Bi1 In1 Lu2 O6 (R3) was studied in r2SCAN (remark: without LO-TO splitting), where its top optical phonon equals 605 cm-1.

Au1 Cu1 Lu2 (Fm-3m) was studied in HSE06 (remark: without LO-TO splitting), where its top optical phonon equals 120 cm-1.

Ag1 Au2 Zn1 (P4/mmm) (at 3 GPa) was studied in HSE06 (remark: without LO-TO splitting), where its top optical phonon equals 175 cm-1.

cubic double perovskite strontium aluminum tantalate (uniaxial [001] strain of -1.2%) was studied in LDA (remark: without LO-TO splitting), where its top optical phonon equals 891 cm-1.

Within HSE06+D3(BJ), C1 F5 N1 S2 (P-1) (at 1 GPa) (remark: without LO-TO splitting) is found to have a top optical phonon of 2015 cm-1.

Within PBEsol, Be2 N3 P1 (Cmc2$_1$) (+1.5% uniaxial deformation along [001], cell otherwise fixed) (remark: without LO-TO splitting) is found to have a top optical phonon of 1003 cm-1.

Cd1 In2 Mg1 Pt2 (P-4m2) was studied in r2SCAN (remark: without LO-TO splitting), where its top optical phonon equals 243 cm-1.

Within r2SCAN, CsAuAlF6 (C2) (remark: without LO-TO splitting) is found to have a top optical phonon of 645 cm-1.

Be3 S5 Se1 Zn3 (P3m1) was studied in PBEsol (remark: without LO-TO splitting), where its top optical phonon equals 621 cm-1.

Within PET-OMAD-S (machine-learned potential), Au1 Ta1 (P4/nmm) (remark: without LO-TO splitting) is found to have a top optical phonon of 175 cm-1.

Within PET-OMAD-S (machine-learned potential), As1 Au1 Si1 (R3m) (remark: without LO-TO splitting) is found to have a top optical phonon of 476 cm-1.

Within r2SCAN, O8 Pb2 Si1 Sn1 (C2/m) (remark: without LO-TO splitting) is found to have a top optical phonon of 740 cm-1.

Within PBEsol, Ru1 W5 (Cmmm) (remark: without LO-TO splitting) is found to have a top optical phonon of 214 cm-1.

Within r2SCAN, Al1 Ga2 Li3 O6 (C2/m) (remark: without LO-TO splitting) is found to have a top optical phonon of 619 cm-1.

Within rVV10, Cl2 I1 N1 Zn3 (Pm) (remark: without LO-TO splitting) is found to have a top optical phonon of 566 cm-1.

Cl3 Mg3 P1 (Pm-3m) was studied in PBEsol (remark: without LO-TO splitting), where its top optical phonon equals 337 cm-1.

lead disulfide (PbS$_2$) (I4/mcm) (with the lattice vectors of PbSe$_2$) was studied in MACE-MPA-0 (machine-learned potential) (remark: without LO-TO splitting), where its top optical phonon equals 436 cm-1.

Within vdW-DF-cx, Ca1 H2 Pd1 (R-3m) (remark: without LO-TO splitting) is found to have a top optical phonon of 1846 cm-1.

MgSnSe3 (R-3) was studied in r2SCAN (remark: without LO-TO splitting), where its top optical phonon equals 245 cm-1.

Within r2SCAN, Ca4 Cl5 P1 (C2/m) (uniaxial [100] strain of +1%) (remark: without LO-TO splitting) is found to have a top optical phonon of 297 cm-1.

Within r2SCAN, 2H-barium nickel trioxide (P6$_3$/mmc) ((10-10)-plane biaxial strain: +1.5%, cell clamped out of plane) (remark: without LO-TO splitting) is found to have a top optical phonon of 635 cm-1.

C40 TiSi2 (P6222) was studied in HISS (remark: without LO-TO splitting), where its top optical phonon equals 411 cm-1.

Within r2SCAN, Mo1 Pt2 (I4/mmm) (remark: without LO-TO splitting) is found to have a top optical phonon of 170 cm-1.

Cu1 Pt3 (I4/mmm) was studied in MACE-MPA-0 (machine-learned potential) (remark: without LO-TO splitting), where its top optical phonon equals 179 cm-1.

At3 Ba4 Br1 H4 (I4mm) was studied in PBEsol (remark: without LO-TO splitting), where its top optical phonon equals 866 cm-1.

lithium indate (LiInO$_2$) (R3m) was studied in PBEsol (remark: without LO-TO splitting), where its top optical phonon equals 493 cm-1.

O12 Sc6 W1 (R-3) was studied in PBEsol (remark: without LO-TO splitting), where its top optical phonon equals 823 cm-1.

Within r²SCAN+D3(BJ), Mo3 Se4 Te4 W1 (P3m1) ([1-100], [11-20] shear strain component = +1.12%) (remark: without LO-TO splitting) is found to have a top optical phonon of 344 cm-1.

Within r2SCAN, As1 Ca1 Cu1 (P6$_3$/mmc) (remark: without LO-TO splitting) is found to have a top optical phonon of 250 cm-1.

Ag2 S2 Sn1 Te1 (Imm2) was studied in r2SCAN (remark: without LO-TO splitting), where its top optical phonon equals 346 cm-1.

Ca1 F6 Ni1 (R-3) (uniaxial [1-100] strain of +3%) was studied in r2SCAN (remark: without LO-TO splitting), where its top optical phonon equals 643 cm-1.

MgSnO3 (P21/m) (-2.4% uniaxial strain along [010], other dimensions held) was studied in r2SCAN (remark: without LO-TO splitting), where its top optical phonon equals 741 cm-1.